Computed values

RPBE on r2SCAN geometries predicts that interstitial W diffusion in NbB2 (niobium diboride) in P6/mmm (remark: not checked against measurements) has an E_int − E_min, with E_int for the true interstitial and E_min for the lowest-energy form, on a host site of 1.13 eV.